| crystal | method | remark | total thermal conductivity at 300 K [W/(m·K)] | ke (T = 300 K) [W/(m·K)] | lattice thermal conductivity at 300 K [W/(m·K)] |
|---|---|---|---|---|---|
| Mo61Ti26Al13 metallic glass | r2SCAN | a learned potential made the glass; some cells are partly ordered; this method failed its lab check | 6.08 | 5.38 | 0.69 |
| Ca70Mg20La10 metallic glass | r2SCAN | a learned potential made the glass; this method failed its lab check | 7.01 | 6.67 | 0.35 |
| amorphous Ni50W38B12 | r2SCAN | a learned potential made the glass; this method failed its lab check | 5.65 | 5.06 | 0.59 |
| amorphous Ta60Si20N20 | r2SCAN | a learned potential made the glass; some cells are partly ordered; this method failed its lab check | 3.73 | 3.31 | 0.42 |
| Ni65Ta30B5 metallic glass | r2SCAN | a learned potential made the glass; some cells are partly ordered; this method failed its lab check | 5.05 | 4.45 | 0.60 |
| Ni60Hf31Ta9 metallic glass | r2SCAN | a learned potential made the glass; some cells are partly ordered; this method failed its lab check | 4.69 | 4.20 | 0.50 |
| W53Zr28Al14Cu5 metallic glass | r2SCAN | a learned potential made the glass; this method failed its lab check | 4.87 | 4.40 | 0.47 |
| Ni50B28W22 metallic glass | r2SCAN | a learned potential made the glass; this method failed its lab check | 5.03 | 4.41 | 0.62 |
| Ca68Ti20La12 metallic glass | r2SCAN | a learned potential made the glass; the alloy has partly unmixed; some cells are partly ordered; this method failed its lab check | 5.42 | 5.08 | 0.35 |
| a-W56N34B10 | r2SCAN | a learned potential made the glass; this method failed its lab check | 3.47 | 2.96 | 0.51 |
| Zr75Ni25 metallic glass | r2SCAN | a learned potential made the glass; this method failed its lab check | 5.33 | 4.71 | 0.61 |
| a-B40Mo31W19Si10 | r2SCAN | a learned potential made the glass; this method failed its lab check | 4.63 | 4.11 | 0.52 |
| Ta50Ir50 metallic glass | r2SCAN | a learned potential made the glass; some cells are partly ordered; this method failed its lab check | 4.12 | 3.57 | 0.55 |
| a-Mo41B40W19 | r2SCAN | a learned potential made the glass; this method failed its lab check | 5.44 | 4.88 | 0.56 |
| a-Ni62N23Mo15 | r2SCAN | a learned potential made the glass; this method failed its lab check | 5.42 | 4.68 | 0.74 |